{"compound": "gaseous Hf(OMe)4(thf)", "system": "name: tetramethoxo(tetrahydrofuran)hafnium", "method": "binary-encounter-Bethe (BEB) theory on Hartree-Fock orbitals with an ωB97M-V threshold", "remark": "not checked against measurements", "ionization rate constant Kiz for Maxwellian electrons at Te = 2 eV [m³/s]": 5.6e-16, "ionization rate constant Kiz for Maxwellian electrons at Te = 3 eV [m³/s]": 4.8e-15, "ionization rate constant Kiz for Maxwellian electrons at Te = 5 eV [m³/s]": 3.4e-14, "ionization rate constant Kiz for Maxwellian electrons at Te = 10 eV [m³/s]": 2e-13}
{"compound": "isolated Ru_ad on Au(111) (biaxial tension, ε = 3%)", "method": "transition-state theory on r2SCAN+rVV10", "remark": "not checked against measurements; the adatom is metastable, as it's lower once it enters or rearranges the surface", "jump rate per path along the easiest diffusion direction at 25 °C [s⁻¹]": 3.2e+10, "jump rate per path along the easiest diffusion direction at 100 °C [s⁻¹]": 7.8e+10}
{"compound": "EtSH adsorbed on bare TaC(100)", "system": "coverage 0.78 per nm², intact", "method": "vdW-DF2", "d_min(S_ads-Ta_surf) [Å]": 2.81}
{"compound": "reaction cyclo[C(CHC)CCCHCH]* → cyclo[CCCCHCH]* + CHC* on Ru(10-15) precovered with 8.9 O per nm²", "system": "supercell area of 1.35 nm²", "method": "RPBE//rev-vdW-DF2", "remark": "the layer rearranges into a higher form than its reference, and a lower one may exist; the search may have missed a lower arrangement of the layer", "barrier height from the adsorbed reactant to the transition state [eV]": 1.48, "Ea,rev (from separately adsorbed products) [eV]": 0.88, "ΔETS relative to the clean surface (gas-phase reference for both) [eV]": 2.33}
{"compound": "Nb2O5 in the amorphous state", "system": "reaction Nb-O + CH3OH → Nb-OCH3 + H-O of one molecule with one Nb-O bond, minimum from a search over such bonds", "method": "rev-vdW-DF2 on r2SCAN+rVV10 geometries", "remark": "the same calculation in r2SCAN+rVV10 missed its lab check on reaction energies; a learned potential made the glass; the search is unsure in glasses with a metal; the attacked bond doesn't fully break", "energy change on reaction, starting from the free gas and the gas-free glass (negative when favoured) [eV]": -0.73}
{"compound": "the second transition state in the aqueous cleavage of the Si-O bond of Si(OH)3-OGe(OH)3 (a cluster model of SiGe's oxide) by OH⁻ with N(CH3)4⁺", "system": "3 further explicit waters, etchant at 1 mol/L, its parts already together, associative path; at this point: Si-O breaks", "method": "B3LYP-D4/C-PCM", "d(Si–O) for the bond to the leaving group [Å]": 2.243, "modulus of the imaginary frequency ωi [cm⁻¹]": 157}
{"compound": "gas-phase dissociative ionization e⁻ + YCl2(NMe2) → YCl(NMe2)⁺ + Cl + 2 e⁻", "method": "B2GP-PLYP-D3(BJ)//ωB97X-D3(BJ)", "remark": "not checked against measurements", "0 K thermochemical threshold energy [eV]": 11.15}
{"compound": "Si on Hf's site near the interface of monoclinic HfO2(001) on amorphous SiO2", "system": "5.8 Å into the monoclinic HfO2 from interface 1, at a site bonded to 7 O", "method": "HISS", "remark": "one site in one model; a metastable level in HSE06; includes a wider rearrangement of the stack; involves a charge at which the stack's own anions bond to each other; its depth differs with its charge; the same calculation in HSE06 missed its lab check", "+2/+1 transition energy with respect to the valence-band top of monoclinic HfO2 [eV]": 1.88}
{"compound": "zinc-blende SZn", "space_group": "No. 216", "system": "Cl incorporated on the S sublattice next to Ag incorporated on the Zn sublattice (ClS–AgZn), minimum-energy configuration at every charge state", "method": "DD-r2SCAN", "remark": "not checked against measurements", "defect relaxation volume in charge state +1 at EF = E_VBM [Å3]": 13.6, "charge-state +1 relaxation volume, Fermi level pinned to the conduction band edge [Å3]": 23.5, "biaxial strain coefficient of the defect formation energy ((001) plane, tensile positive), lowest value over all orientations, charge state +1, Fermi energy at the valence-band edge [meV/%]": -91, "maximum dE_f/dε over defect orientations for biaxial tensile strain in the (001) plane, q = +1, EF at the VBM [meV/%]": -36, "strain sensitivity of the defect formation energy under [110] uniaxial tensile stress, signed minimum over orientations (q = +1, Fermi level at VBM) [meV/%]": -64, "maximum strain derivative of the defect formation energy over orientations, uniaxial tension along [110], charge state +1, Fermi level at the VBM [meV/%]": -4}
{"compound": "amorphous InGaZnO4 with a surface OH density of 6.9 nm⁻²", "system": "loss peak (mostly the O-H stretch of weakly hydrogen-bonded OH bonded to Ga and W) in the infrared difference spectrum (after less before, reacting groups only, field normal to the surface, 20 cm-1 line width) of the step O-WF5* + H2O → O-WF4(OH)* + HF (earlier: WF6 binds at O-H and loses F as HF), 1.2 nm² surface cell", "method": "r2SCAN+rVV10", "remark": "such values missed their lab check in r2SCAN+rVV10; one small patch, and a learned potential made the glass; the product may have lower forms", "ω_harm [cm⁻¹]": 3644}
{"compound": "gaseous IrCp(CO)(PH3)", "system": "name: carbonyl(cyclopentadienyl)(phosphine)iridium", "method": "G0W0@ωB97X-D3(BJ)//ωB97X-D3(BJ)", "remark": "not checked against measurements", "negative of the energy of occupied level 13 relative to vacuum, counted from the highest, degenerate levels grouped [eV]": 14.5, "negative of the energy of occupied level 14 relative to vacuum, counted from the highest, degenerate levels grouped [eV]": 14.8, "negative of the energy of occupied level 15 relative to vacuum, counted from the highest, degenerate levels grouped [eV]": 15.5, "negative of the energy of occupied level 16 relative to vacuum, counted from the highest, degenerate levels grouped [eV]": 17.8, "negative of the energy of occupied level 17 relative to vacuum, counted from the highest, degenerate levels grouped [eV]": 18.1, "negative of the energy of occupied level 18 relative to vacuum, counted from the highest, degenerate levels grouped [eV]": 18.2}
{"compound": "tetragonal ordered In0.5Al0.5P", "space_group": "No. 115", "system": "Mn incorporated on the Al sublattice (MnAl)", "method": "r2SCAN meta-GGA", "number of unpaired electrons per defect of charge +1": 3, "number of unpaired electrons per defect of charge 0": 4, "number of unpaired electrons per defect of charge -1": 5, "on-site magnetic moment of Mn in the +1 charge state, integrated over the PAW sphere [μ_B]": 3.56, "on-site magnetic moment of Mn in the 0 charge state, integrated over the PAW sphere [μ_B]": 3.79, "on-site magnetic moment of Mn in the -1 charge state, integrated over the PAW sphere [μ_B]": 4.20}
{"compound": "Ga:CdSe in the wurtzite (P6₃mc) phase at [Ga] = 1.1×10²¹ cm⁻³ (6.25% of the Cd sites)", "system": "neutral dopants in a periodic supercell, lattice constants fixed at the undoped r2SCAN+rVV10 values, without SOC", "method": "r2SCAN meta-GGA", "remark": "the same calculation in HSE06 missed its lab check; the Fermi level is uncertain", "EF relative to the VB edge [eV]": 2.282, "absorption-edge blueshift [eV]": 1.217}
{"compound": "4H-CSi", "space_group": "No. 186", "system": "vanadium incorporated on the Si sublattice next to P incorporated on the Si sublattice, 4H polytype, charge +1, spin 1/2, on the quasi-cubic site of Si and the quasi-cubic site of Si, about C1 symmetry, nucleus: P with 4 C at 1.78 to 1.82 Å, part of the defect, 3.12 Å from the atom with the most spin", "method": "HSE06 hybrid DFT", "remark": "the isotropic part lacks core polarization", "isotropic component of the phosphorus-31 hyperfine tensor [MHz]": 76.1, "³¹P dipolar HFC A_dip (A∥ = A_iso + 2A_dip) [MHz]": 5.22}
{"compound": "ZnO (P63mc) with I on 1.39% of the O sites (5.9×10²⁰ cm⁻³)", "system": "periodic array of neutral dopants, at the undoped r2SCAN lattice, no spin-orbit coupling", "method": "r2SCAN meta-GGA", "remark": "the same calculation in HSE06 missed its lab check", "Burstein–Moss shift ΔEBM (undoped host, rigid bands, same electron concentration) [eV]": 0.956, "optical effective mass of the undoped host in the rigid-band approximation at the same electron concentration [m0]": 0.395, "unscreened free-carrier plasma energy from rigid filling of the undoped host's conduction bands to the same electron concentration [eV]": 1.43}
{"compound": "sinoite (N2OSi2)", "system": "O antisite on the N site next to B incorporated on the Si sublattice (ON–BSi), charge 0, C1 symmetry, local vibrational mode: the highest of 2, mainly a stretch of O-B", "method": "PBEsol at r2SCAN's lattice", "remark": "its lab check passed, but had no case like this; may lie within the host's longitudinal optical band", "harmonic vibrational wavenumber [cm⁻¹]": 1231}
{"compound": "the reaction AlHI2* → AlI2* + H* on Al-terminated NiAl(100)", "method": "harmonic transition-state theory on RPBE//rev-vdW-DF2", "log10 kf(200 °C) in s⁻¹": 11.1, "log10 kf(300 °C) in s⁻¹": 11.4, "log10 kf(400 °C) in s⁻¹": 11.6, "base-10 logarithm of the reactive sticking coefficient at 300 °C": 0.0}
{"compound": "gas-phase dissociative electron attachment e⁻ + MoCl2(PMe3) → MoCl(PMe3) + Cl⁻", "method": "CCSD(T)//ωB97X-D3(BJ)", "remark": "not checked against measurements", "0 K thermochemical threshold energy [eV]": 0.48}
{"compound": "OH on AlN(0001) where there are three F to every four outermost Al atoms", "system": "molecularly adsorbed at 1.00 per nm²", "method": "r2SCAN+rVV10", "remark": "the slab has an unscreened polarization field; a bond of the surface opens", "d_min(O_ads-Al_surf) [Å]": 1.83, "minimum H-bond length, adsorbate O-H···F (H···acceptor distance) [Å]": 1.96, "largest change in O-H bond length on adsorption [Å]": -0.006}
{"compound": "SiHCl3 adsorbed on the Si-terminated TaSi2(10-12) surface pre-covered by 7.9 Cl nm⁻²", "system": "supercell area of 1.53 nm²", "method": "rev-vdW-DF2", "remark": "the surface itself rearranges; the layer rearranges into a lower form than its reference; may include a further rebuilding of the surface", "d_max(Cl-Si) within the adsorbate [Å]": 2.05, "intra-adsorbate Si–H bond length [Å]": 1.48}
{"compound": "ordered Hf0.5Zr0.5O2", "space_group": "No. 7", "system": "Ta incorporated on the Hf sublattice next to Sc incorporated on the Hf sublattice (TaHf–ScHf), polar orthorhombic phase, Hf and Zr in alternate (001) planes, charge -1, spin 1/2, about C1 symmetry, nucleus: Zr with 7 O at 2.04 to 2.26 Å, 3.44 Å from the atom with the most spin", "method": "PBEsol on HSE06 geometries", "remark": "not checked against measurements; the sign means little, as η is near 1", "CQ(⁹¹Zr) [MHz]": -18.8}
{"compound": "Zr-O bond-breaking step in the wet etch of Zr(OSiH3)2(OH)-OSiH3 (cluster model of Zr silicate) by aqueous HF with H3O⁺", "system": "3 extra explicit H2O, [preassociated etchant] = 1 M, via initial coordination of the entering group to the metal", "method": "LC-ωPBE-D3(BJ)/SMD//B3LYP-D4", "remark": "this method missed its lab check; the metal has fewer neighbors than in many solids, so may react far more easily than its film; the metal may hold too few waters; ωB97M-V's barriers on metals are below measured ones; forms with a further bridge, which can be much lower, were left out", "overall free-energy barrier ΔG‡ (25 °C, largest climb from the reactants or any earlier minimum) [kJ/mol]": 35.1, "log10(k_Eyring/s⁻¹) per bond at 25 °C with 1 mol/L pre-associated etchant": 6.6}
{"compound": "amorphous Ta3N5", "system": "reaction Ta-N + NH3 → Ta-NH2 + H-N of one molecule with one Ta-N bond, at one 2.04 Å bond picked as typical, with the attacked Ta bonded to 6 N, and the leaving N to 4 Ta at angles of 99°, 112° and 127° to the bond", "method": "transition-state theory on r2SCAN+rVV10", "remark": "not checked against measurements; a learned potential made the glass; other bonds change too; the search is unsure in glasses with a metal; the attacked bond doesn't fully break; no tunnelling or back reaction", "lg r at 400 °C (reaction frequency r per bond in s⁻¹, gas uptake equilibrated at 1 bar)": -16.2, "lg r at 900 °C (reaction frequency r per bond in s⁻¹, gas uptake equilibrated at 1 bar)": -7.1}
{"compound": "hydrolytic cleavage of the titanium–oxygen bond of the TiO2 model compound TiF3-OTi(OH)3 by H2O in an aqueous medium", "system": "hydrolytic cleavage in neat water with 3 additional explicit waters", "method": "ωB97M-V/C-PCM//B3LYP-D4", "remark": "this method missed its lab check; the change with temperature is unreliable; the metal has fewer neighbors than in many solids, so may react far more easily than its film; the metal may hold too few waters; ωB97M-V's barriers on metals are below measured ones; forms with a further bridge, which can be much lower, were left out", "log10 of the pseudo-first-order Eyring rate constant per bond in s⁻¹ at 80 °C in pure water": 4.9, "log10 of the pseudo-first-order Eyring rate constant per bond in s⁻¹ at 160 °C in pure water": 6.3}